According to r2SCAN+rVV10, the band of the wag of OH2 bonded to Al (the lower in wavenumber of 2 such; one mode per cell) on AlN(0001) covered by 3/4 ML OH + 1/4 ML H2O at Al atop sites (simulation cell of 1.0 nm²) (remark: the slab has an unscreened polarization field; noisy force constants) has a harm. freq. of 997 cm^-1.

According to PBEsol ΔSCF on r2SCAN+rVV10 geometries, an F atom (bonded to Si of the surface; accepting an H bond from O) of reacted SiF4 (split into CH3F3Si (with CH3 from the slab, with no bond to the surface) and F (on Si)) on trimethylsilylated α-cristobalite SiO2(101) (2.4 OSiMe3/nm², 2.4 OH/nm²) (at a coverage of 0.61/nm²) (remark: not checked against measurements; one of several forms of this termination; other products may be lower) has a F 1s core-level shift (CLS) from the line of F bound to Si in gas-phase SiF4 of -2.97 eV.

At the harmonic transition-state theory on rev-vdW-DF2 level, SiCl3F* → SiCl3* + F* on the Mo/Si-terminated (110) surface of tetragonal MoSi2 (remark: this method missed its lab check on barriers; only an estimate, as no saddle converged) shows a log10 of the forward rate constant in s⁻¹ at 200 °C of 2.5, a log10 of the forward rate constant in s⁻¹ at 300 °C of 4.3, a log10 of the forward rate constant in s⁻¹ at 400 °C of 5.6, a log10 of the reverse rate constant in s⁻¹ at 300 °C, per site at unit coverages of 7.2 and a log10 of the reaction probability per gas-surface collision at 300 °C of 0.0.

According to hybrid DFT (HSE06), the aluminum vacancy in alpha-Al2O3 (No. 167) (charge -1, spin 1, about C1 symmetry, nucleus: Al with 6 O at 1.76 to 2.08 Å, 1.94 Å from the atom with the most spin, mean of 2 alike) (remark: the isotropic part lacks core polarization) has a principal ²⁷Al hyperfine coupling of smallest magnitude of -6.38 MHz, an intermediate-magnitude principal value of the ²⁷Al hyperfine tensor of -8.25 MHz and a largest-magnitude principal value of the ²⁷Al hyperfine tensor of -8.46 MHz.

According to HSE06 on r2SCAN geometries, an O atom (bonded to 3 In and 1 Zn at 2.02 to 2.16 Å) in a-InGaZnO4 at a low density of 4.75 g/cm³ (pristine structure from quench run 6) (remark: such values missed their lab check; a learned potential made the glass; the sign means little, as η is near 1) has a NQCC C_Q for ¹⁷O of -1.84 MHz.

According to DFT (PBEsol), the band of the symmetric C-H stretch of CH3 bonded to C (one mode per cell) at the reacting site after the step EtSH → SEt* + H* (EtSH dissociates at a bond to H) on bare Ru(0001) (1.0 nm² cell) (remark: not checked against measurements; the product may have lower forms) has a per-cell infrared absorption intensity for light polarized normal to the surface of 3.6 km/mol.

At the r2SCAN + transition-state theory with r2SCAN vibrations level, the aluminum vacancy in Al2Ti (No. 65) (cell chosen so that a < b) (remark: this method missed its lab check on diffusion in compounds) shows a log10 of the defect diffusion coefficient along the c axis in cm²/s at 300 °C of -11.8.

At the hybrid DFT (HSE06) level, Cl on O's site in amorphous In-Ga oxide (In:Ga = 3:1) (at an O site originally bonded to Ga at 1.84 Å, Ga at 1.98 Å, In at 2.24 Å, In at 2.43 Å) (remark: a learned potential made the glass; not checked against measurements; one site in one model; includes a lasting rearrangement of the glass) shows an incorporation energy of ½Cl2 into the O vacancy (initial charge 0, final charge +1, Fermi energy at the CBM, negative if exothermic) of -1.89 eV and an incorporation energy of ½Cl2 into the O vacancy (initial charge +2, final charge +1, Fermi energy at the CBM, negative if exothermic) of -0.88 eV.

According to DFT (r2SCAN), vacancy-mediated copper diffusion in Mo (No. 229) (on the Mo sublattice, in a pair with one Mo vacancy) has a q_Bader(Cu) at the transition state of -0.44 e, a m_Cu at the TS of 0.0 μ_B, a relaxation volume at the saddle point of -9.6 Å^3 and a minimum Cu-Mo distance at the transition state of 2.66 angstrom.

According to PBEsol on rescaled r2SCAN geometries, the Mg-F complex formed by replacing two Cu atoms with one Mg and one F in Cu (No. 225) (supercell size: 108 sites) (remark: the same calculation in r2SCAN missed its lab check on indium's pairs in Cu and Ag) has a binding energy of the lowest-energy configuration found (positive = attractive) of 0.701 eV.

At the DFT (r2SCAN) level, a freestanding 0.79-nm-diameter nanowire oriented along the [2-1-10] direction of VSi2 (No. 180) (18 atoms/cell, cell formula V6Si12, 300 K, I ∥ wire axis, site-projected within atomic spheres) (remark: partly reconstructed from the ideal cut; magnetic here, unlike the bulk, perhaps spuriously; functionals differ widely on its moments) shows a ballistic conductance fraction at undercoordinated sites of 97.0 %.

At the HSE06 ΔSCF on r2SCAN+rVV10 geometries level, a C atom (in C2H6Al; bonded to 3 H and Al, and to Hf of the surface) of reacted AlMe3 (split into C2H6Al (on Hf and O) and CH3 (on Hf)) on pristine monoclinic HfO2(001) (at a coverage of 0.95/nm²) (remark: not checked against measurements; the surface is metastable, as it has a lower form; other products may be lower) shows a C 1s core-level shift with respect to C bound to 3 H and Al in gaseous TMA of -0.36 eV.